Computed values

At the DFT-r2SCAN level, a silicon–vacancy defect pair (Si_C–V_C) in 4H-silicon carbide (4H polytype, charge -1, C1 symmetry, local vibrational mode: the 2nd highest of 2, in a phonon gap) (remark: its lab check passed, but had no case like this) shows a harmonic vibrational wavenumber of 652 cm^-1.
According to r²SCAN+rVV10, the band of the O-H stretch of hydrogen-bonded OH bonded to Si (the lower in wavenumber of 2 such; one mode per cell) at the reacting site before the step Zr-O-H* + HfCl4 → Zr-O-HfCl3* + HCl (earlier: ZrCl4 binds at O-H and loses Cl as HCl, then H2O replaces the grafted group's Cl with OH, releasing HCl (three times)) on SiO₂(101) (α-cristobalite, 4.9 single silanols/nm²) (1.6 nm² cell) (remark: such values missed their lab check in r2SCAN+rVV10) has an ω_harm of 3334 cm^-1 and a vibrational wavenumber in the harmonic approximation with hydrogen exchanged for deuterium of 2434 cm^-1.
According to rev-vdW-DF2, the band of the bend of CH bonded to two C (the 6th highest in wavenumber of 9 such; one mode per cell) at the reacting site after the step N-H* + SiPh(OMe)3 → N-SiPh(OMe)2* + MeOH on β-Si3N4(0001) with 6.0 NH2 and 6.0 NH per nm² (1.5 nm² cell) (remark: such values missed their lab check in r2SCAN+rVV10; the product may have lower forms) has an ω_harm of 900 cm^-1.
At the r²SCAN+rVV10 level, the band of the Si-H stretch of SiH bonded to Ge and two Si (one mode per cell) beside the reacting site before the step B2H6(g) → BH3* + BH3(g) (at two bonded surface atoms (bare Ge and bare Ge)) on otherwise H-terminated Si(110) (1.3 nm² cell) shows an ω_harm of 2129 cm^-1, a 0→1 transition wavenumber (Morse oscillator estimate) of 2048 cm^-1 and a vibrational wavenumber in the harmonic approximation with hydrogen exchanged for deuterium of 1531 cm^-1.